restructured a-SiO2 with OH groups after adsorption of 2.8 HF molecules per nm², removal of one surface atom as H2O(g), A = 1.45 nm² per surface cell by rev-vdW-DF2//r2SCAN+rVV10 (remark: not checked against measurements; a rebuilt layer, which a real surface needn't reach; an upper bound; one patch of a glass that a learned potential made) => removal energy of the most easily removed site found, with surface species providing any ligands 0.67 eV
β-Ga2O3 (space group C2/m), V on Ga's site, octahedral Ga site, charge +2, no free-carrier scattering, 1e20 defects/cm³, averaged over directions by HSE06 (partly with r2SCAN force constants) + T-matrix and Boltzmann transport (remark: the same calculation in r2SCAN missed its lab check on dopants that give free carriers; the defect's scattering is probably a little low; the change in the bonds probably reaches beyond the atoms calculated) => phonon thermal conductivity at 200 K 19.3 W/(m·K), phonon thermal conductivity at 400 K 9.81 W/(m·K), phonon thermal conductivity at 600 K 6.75 W/(m·K)
As-substituted ZnTe (F-43m, 3.12% As occupancy on the Te site, 5.6×10²⁰ cm⁻³), neutral dopants in a periodic supercell, lattice constants fixed at the undoped r2SCAN+rVV10 values, without SOC by TASK on r2SCAN geometries (remark: not checked against measurements) => height of the L valley above the bottom of the conduction band in the pure host 0.259 eV, L-valley energy shift with respect to the CB edge due to doping 0.025 eV
a 3-atom Co cluster on Si(100)-(2×1), with one OH and one H on each dimer, and every OH on the same side of the row, lowest form found, including any reaction with the surface by r2SCAN+rVV10 (remark: may include a change of the surface itself; an atom lies within the surface; the lowest form lies wholly beneath the top layer; it reacts with the surface, and a lower structure may well be missing) => d_min(Co-Co) in the cluster 2.40 Å, shortest distance to a surface Si atom 2.27 Å, net atomic charge summed over the cluster, Bader method -0.48 e, Hirshfeld-partitioned net spin moment on the supported cluster 2.9 μ_B, energy to detach the cluster from the support with its shape held frozen (positive if bound) 7.97 eV
reaction Ir(hfac)(CO)2(g) + 5/2 CH3OH(g) → Ir(s) + 5/2 CHCF(g) + 2 CO2(g) + 5/2 HCHO(g) + 7/2 HF(g), hfac: hexafluoroacetylacetonate by RPBE//rev-vdW-DF2 (remark: this method missed its lab check, putting depositions too far uphill) => ΔEel for the reaction 6.26 eV, thermodynamic driving force as ΔG of reaction at 200 °C, each gas at 1 bar 0.53 eV, thermodynamic driving force as ΔG of reaction at 300 °C, each gas at 1 bar -0.53 eV, thermodynamic driving force as ΔG of reaction at 400 °C, each gas at 1 bar -1.60 eV
a-In–Ga–Zn–O with cation ratio In:Ga:Zn = 2:3:1, O atom (neighbours In at 2.08 Å (which has 6 O), In at 2.16 Å (6 O), In at 2.18 Å (6 O)), pristine structure from quench run 1, 1 eV line broadening, absolute energy scale set by the measured peak of ZnO by r2SCAN with half a core hole (remark: such values missed their lab check; a learned potential made the glass) => O K-edge onset energy (σ = 0.25 Mb) 531.01 eV, center of gravity of the O K-edge absorption from 528 to 548 eV 537.99 eV, oxygen K-edge absorption peak energy (1st of 2 peaks) 533.5 eV, photon energy of O K-edge absorption peak 2 of 2 536.8 eV
Mo_W in free-standing monolayer 2H-WS2 under 2% biaxial compressive strain by HSE (remark: such values missed their lab check) => E(0/-) - E_VBM 2.81 eV, E_CBM - E(0/-) -0.26 eV, vacuum-aligned ε(0/-1) -3.22 eV
perovskite-phase BaZrO3 with Nb occupying 1 of the Zr sites and N occupying 1 of the O sites in 8 formula units, most favorable arrangement found, cell and ions relaxed, space group P4, referred to pseudo-cubic axes a ≤ b ≤ c by GGA-PBEsol (remark: the same calculation in PBEsol on the r2SCAN+rVV10 structure missed its lab check) => high-frequency dielectric constant along a 5.10, ε∞ (E ∥ b) 5.10, c-axis electronic dielectric constant 5.25
H-free a-SiO_xC_y with 9 at.% C (cell composition Si42C10O64), reaction Si-C + HCl → Si-Cl + H-C of one molecule with one Si-C bond, attack at Si with 2 O and 2 C nearest neighbors, breaking a typical 1.89 Å bond to C, which has 4 Si neighbors and bond angles of 84°, 103° and 112° with that bond by transition-state theory on r2SCAN+rVV10 (remark: not checked against measurements; the glass is a bond-switching model; other bonds change too; rough, as the saddle's unstable mode wasn't resolved; no tunnelling or back reaction) => common logarithm of the preexponential factor A in s⁻¹ (T = 900 °C, zero-point contribution included) 12.9
ZnGaInO4 (space group P2/m, No. 10), Li–F complex (Li(Zn)–F(i)), Ga and Zn ordered in rows, charge -1, spin 1/2, about C1 symmetry, nucleus: O with 2 Ga at 1.82 to 2.14 Å and 1 Zn at 2.12 Å, with the most spin by HSE => spin-up minus spin-down p occupation in the atom's PAW sphere 0.593 electrons
F on Se's site in free-standing monolayer SnSe (puckered) by r2SCAN+rVV10 (remark: not checked against measurements) => E_form (neutral, F2(g) and Se(s) reservoirs) -1.52 eV
pristine (-111) facet of m-ZrO2, intact adsorbed AsH3, coverage = 0.75/nm2 by r2SCAN on r2SCAN+rVV10 geometries => ΔE_vac (adsorbate-covered minus adsorbate-free surface) -0.36 eV
amorphous ternary oxide containing indium and zinc in a mole ratio of 2 to 1, O atom (bonded to 4 In at 2.16 to 2.39 Å), quenched structure 5, no defects by r²SCAN (remark: such values missed their lab check; a learned potential made the glass) => C_Q (e²qQ/h) of ¹⁷O 4.25 MHz, EFG asymmetry parameter η 0.25
adsorbate-free Al (111) facet, O atom (bonded to 3 Al of the surface) of reacted W(CO)6 (split into C6O5W (on Al) and O (on Al)), coverage = 0.91/nm2 by RPBE ΔSCF on r2SCAN+rVV10 geometries (remark: its lab check passed, but had no case like this; other products may be lower) => O 1s BE (vs. EF, one-point calibration to experiment) 530.90 eV
interstitial hydrogen near the interfaces of a HfO2/SiO2 bilayer dielectric on Si(110), 0.1 Å into the Si from interface 1, the upper (110) face of Si against SiO2, bonded to 1 O at charge +1, bonded to 1 Si at charge -1 by HSE (remark: one site in one model; its rebonding leaves an atom further out short of a bond; its depth differs with its charge; this method missed its lab check) => effective U for charge state 0 -0.23 eV
crystalline Al2O3 (space group R-3c), etch reaction 1/2 Al2O3(s) + 3 HCl(g) + 2 PEt3(g) → AlCl3(PEt3)2(g) + 1.5 H2O(g) by r2SCAN+rVV10 => energy of the overall reaction per atom removed -0.98 eV
TiZrPb2O6 (space group R3m, No. 160), Mn replacing Ti (Mn(Ti)) by r2SCAN with HSE06 band edges (remark: a charge may not be stable; this method missed its lab check on levels) => zero-phonon line (ZPL) for hole capture at q = -1 2.21 eV, reorganization energy for hole capture by the q = -1 defect 1.08 eV, mean energy of the phonons coupled to hole capture by a centre of charge -1 66 meV, lower bound on the Huang–Rhys factor S for hole capture in charge state -1 16.4, classical barrier for nonradiative hole capture in charge state -1 0.29 eV, free-to-bound emission linewidth at 300 K (hole capture in charge state -1) 0.68 eV
amorphous ternary oxide containing indium and zinc in a mole ratio of 1 to 2, Zn atom (neighbours O at 1.92, 1.92 and 1.94 Å; nearest metal Zn at 2.86 Å; 2.52 Å from the defect) at an O vacancy (charge +2; the missing O was bonded to 1 In and 3 Zn; nearest metals Zn at 2.0 Å, Zn at 2.1 Å, Zn at 2.5 Å, In at 2.8 Å and In at 2.9 Å) by HSE06 ΔSCF on r2SCAN geometries (remark: not checked against measurements; a learned potential made the glass; includes a lasting rearrangement of the glass; without the cell's charged background, about 0.2 eV higher per unit of positive charge) => ΔBE(Zn 2p) relative to the Zn mean in the defect-free film 0.88 eV
AlN(100) (space group F-43m, No. 216), 19.7 Å slab, relaxed (1×1) cell, cleaved between planes 1.09 Å apart, N- and Al-terminated faces, topmost Al atom of the Al-terminated face by r²SCAN (remark: may depend on the slab's thickness) => outward relaxation relative to the bulk-terminated position 0.01 Å, in-plane displacement from the bulk position 0.00 Å, Bader charge 1.26 e, shortest aluminum-nitrogen distance 1.901 Å, local magnetic moment 0.09 μ_B
hydroxylated anatase TiO2(001) slab with 4.7 terminally bound OH per nm² of surface, Mo atom (bonded to 6 F, and to O of the surface) of intact adsorbed MoF6, coverage = 0.78/nm2 by HSE06 ΔSCF on r2SCAN+rVV10 geometries (remark: not checked against measurements; the real surface's full reconstruction is left out; at best metastable, as a reacted form is lower; less sure, as electrons probably drifted into a level that the hole pulls down; less sure for a transition metal in a compound) => Mo 3d5/2 CLS relative to Mo coordinated to 6 F in an isolated MoF6 molecule -3.23 eV
wet-etch step in which F⁻, with NH4⁺ present, breaks the Si-Si bond of SiH(OH)-Si on an edge of a ten-atom silicon cluster terminated by H (cluster model of the (100) Si face), in aqueous solution, 3 extra explicit H2O, [preassociated etchant] = 1 M, associative mechanism by PBE0-D3(BJ)/SMD//B3LYP-D4 (remark: this method missed its lab check; the change with temperature is unreliable; B3LYP-D4 and ωB97M-V disagree, so the saddle may be misplaced) => log10 of the Eyring rate constant per bond (s⁻¹) at 80 °C and 1 M preassociated etchant 3.9
(10-10)-oriented β-Si3N4 with 4.5 NH2 and 4.5 NH surface species per nm², band of the antisymmetric N-H stretch of NH2 bonded to Si (2 modes per cell) at the reacting site after the step N-H* + HfCl4 → N-HfCl3* + HCl, A_cell = 1.3 nm² by r2SCAN+rVV10 (remark: such values missed their lab check in r2SCAN+rVV10; the product may have lower forms) => intensity-weighted centroid of the harmonic frequencies 3611 cm-1, Morse-estimated fundamental ν01 3454 cm-1, vibrational wavenumber in the harmonic approximation with hydrogen exchanged for deuterium 2662 cm-1
splitting of chemisorbed SiBr3CH3 into adsorbed SiBr2CH3 and a bromine adatom on Si-terminated Mo5Si3(110) by harmonic transition-state theory on r2SCAN+rVV10//rev-vdW-DF2 (remark: the same calculation in rev-vdW-DF2 missed its lab check on barriers; DFT didn't follow the whole path) => lg(k_rev/s⁻¹) at 300 °C, site-normalised, unit coverages -5.5, log10 of the reactive sticking probability at 300 °C -4.5
(Mg, Zr)-codoped Al0.75Sc0.25N in the rocksalt structure (4.17% and 4.17% of cation sites, respectively), 0 GPa, Al32Sc12Zr2Mg2N48 quasirandom supercell, single configuration by r2SCAN+rVV10 => average Bader charge per Al atom 2.52 e, average Bader charge per Sc atom 1.89 e, average Bader charge per Mg atom 1.71 e, average Bader charge per Zr atom 2.39 e, average Bader charge per N atom -2.33 e
O-deficient, Ho-doped monoclinic Hf0.5Zr0.5O2 (P21/c), 12.5% of cation sites holding Ho and 3.12% of O sites empty for charge neutrality, 0 GPa, Hf14Zr14Ho4O62 quasirandom supercell, single configuration by HSE06 on r2SCAN+rVV10 geometries (remark: not checked against measurements; 4f levels left out) => computed Eg (counting any defect levels) 5.16 eV
Mo (space group Im-3m, No. 229), substitutional Ru-S pair (both on Mo sites), 108-site supercell, r = 3.00 Å, lattice-site spacing 2.73 Å, no neighbours of the host in common by r²SCAN => relaxation volume change ΔV_rel on pairing 0.0 Å^3, maximum host-atom displacement 0.05 Å, partial charge on ruthenium from Bader analysis -0.76 e, shortest ruthenium-molybdenum distance 2.67 Å, displacement of Ru from the ideal lattice site 0.04 Å, partial charge on sulfur from Bader analysis -1.02 e
SiH3N(CH3)2 on Ni/Si-terminated NiSi(111) in the presence of preadsorbed CO (8.6 × 10¹⁴ cm⁻²), lateral cell area: 1.16 nm² by optB88-vdW//rev-vdW-DF2 (remark: the same calculation in rev-vdW-DF2 missed its lab check on clean surfaces; the surface itself rearranges; an adsorbed state may be short-lived; it may split as it lands; it binds differently on the clean surface) => shift in adsorption energy vs. the clean surface (positive if weaker) 0.60 eV
fluorinated wurtzite ZnO(10-10) with 11.9 F per nm², surface Zn atom (bonded to 2 O and F, and to 2 Cl of the adsorbate; 1.5 Å below the adsorbate-free surface's top heavy atom) beside reacted ZrCl4 (split into Cl3F2Zr (with F2 from the slab, on O and Zn) and Cl (on Zn)), coverage = 0.75/nm2 by HSE06 ΔSCF on r2SCAN+rVV10 geometries (remark: its lab check passed, but had no case like this; the surface is metastable, as it has a lower form; its calibration, in a metal, may not carry over; other products may be lower) => Zn 2p3/2 BE (vs. E_vac of the adsorbate-free surface, one-point calibration to experiment) 1029.14 eV
porous organosilicate glass (SiCOH) with two methyl groups to three Si (modelled as Si27C18O45H54), reaction Si-CH3 + HBr → Si-Br + CH4 of one molecule with one Si-CH3 bond, at one 1.84 Å bond picked as typical, with the attacked Si bonded to 3 O and 1 C, and the leaving C to 3 H and 1 Si at angles of 110°, 110° and 112° to the bond, in the product by r2SCAN+rVV10 (remark: the glass is a bond-switching model) => distance of the molecule's bromine atom from the attacked silicon atom 2.20 Å
Rh (space group Fm-3m), free-standing 1.21 nm thick (110) film, 9 atomic layers, with 9.8 N atoms/nm² adsorbed in an ordered layer on the top face, 300 K, current along [1-10], by projection on atomic spheres by r²SCAN (remark: magnetic here, unlike the bulk, perhaps spuriously; functionals differ widely on its moments) => fraction of the ballistic conductance carried by layer 6 from the top 13.0 %, fraction of the ballistic conductance carried by layer 7 from the top 10.0 %, fraction of the ballistic conductance carried by layer 8 from the top 10.6 %, fraction of the ballistic conductance carried by layer 9 from the top 11.4 %
pristine (001) facet of m-HfO2, surface O atom (bonded to 2 Hf, and to N of the adsorbate; 0.3 Å below the adsorbate-free surface's top heavy atom) beside intact adsorbed N2O, coverage = 0.95/nm2 by r2SCAN ΔSCF on r2SCAN+rVV10 geometries (remark: its lab check passed, but had no case like this; the surface is metastable, as it has a lower form) => O 1s BE (vs. E_vac of the adsorbate-free surface, one-point calibration to experiment) 538.06 eV, binding energy offset of the oxygen 1s photoemission peak from the substrate's own peak 2.01 eV, initial-state part of BE(O 1s) − BE(substrate O 1s) 1.67 eV, screening component of the substrate-referenced oxygen 1s binding-energy shift 0.34 eV
amorphous In-Ga-Zn oxide (In:Ga:Zn = 4:1:1), H atom (neighbours Zn at 1.64 Å (which has 3 O), In at 1.95 Å (5 O); nearest O at 2.35 and 2.77 Å) at an O vacancy with one H 2.6 Å away (charge -1; as H on metal; the missing O was bonded to 3 In and 1 Zn; the metals nearest to the vacant site are Ga at 1.7 Å, In at 1.7 Å, In at 2.5 Å, In at 2.9 Å and Zn at 3.2 Å) by LAK on r2SCAN geometries (remark: such values missed their lab check, which had only other elements; a learned potential made the glass; metals trap two of the electrons, and in HSE06 such forms are almost never as stable as charge +1) => ²H C_Q 0.069 MHz, EFG asymmetry parameter η 0.18